OH-terminated amorphous SiO2 (4.1 OH nm⁻²), reaction O-H* + MoO2Cl2 → O-MoO2Cl* + HCl at a full inhibitor layer of CF3COOH (bound by CF3COOH + OH* → C2O2F3* + H2O; 3.4 per nm²), 1.45 nm² cell by r2SCAN+rVV10 (remark: not checked against measurements; one patch of a glass that a learned potential made; the slab has a lower form) -> apparent activation energy relative to the separated reactants 0.85 eV, transition-state energy relative to the adsorbed state 1.38 eV, reaction energy from the separated reactants to the adsorbed products 0.34 eV, energy of the separated products relative to the separated reactants 0.62 eV
Cu(111) (clean) vs. a-SiO2 (4.1 OH nm⁻²), initial uptake of HfCl4 after the inhibitor CF3COOH (100 Pa; a layer with a one-molecule gap in each cell wherever it stays), precursor at 10 Pa by transition-state theory on rev-vdW-DF2//r2SCAN+rVV10 (no better than guessing on published processes) (remark: this method missed its lab check on sticking probabilities; first steps on ideal surfaces, not a film's selectivity; one patch of a glass that a learned potential made; the limits are for a further step that takes 1 s or no time; the slab has a lower form; this approach missed its lab check on selectivity; uptake on Cu(111) is rough) -> lower bound on log10 of the ratio of uptake rates, Cu(111) to SiO2, at 250 °C -7.1, lower bound on log10 of the ratio of uptake rates, Cu(111) to SiO2, at 350 °C -10.1, upper limit of the common logarithm of the uptake rate on Cu(111) divided by that on SiO2, 250 °C -4.0, upper limit of the common logarithm of the uptake rate on Cu(111) divided by that on SiO2, 350 °C 0.9
GaN in the flat-layer P6_3/mmc-type hexagonal structure (planarity imposed), 8.33% of cation sites occupied by Yb, stress-free, one quasi-random Ga44Yb4N48 cell by PBEsol (remark: not checked against measurements) -> ΔE vs. wurtzite (B4) 393.1 meV per formula unit
amorphous Ta2O5 with 4.7 OH per nm², carrying the product of MoCl5 → MoCl4* + Cl* (with one of the surface's O pulled off it and onto the Mo in the product's settled form), reaction MoOCl4* + H2 → MoHCl4(OH)*, 1.27 nm² cell by HSE06-D3(BJ)//r2SCAN+rVV10 (remark: not checked against measurements; one patch of a glass that a learned potential made; the precursor's own reaction is doubtful; the reference surface relaxed to a lower form; the slab has a lower form) -> reaction energy from the separated reactants to the adsorbed products 0.75 eV